formula, space group, theory, ⟨d⟩ from the Mo site to its 10 NNs [Å]
titanium tantalum molybdenum silicide (TiTaMoSi6), P2, DFT (r2SCAN), 2.659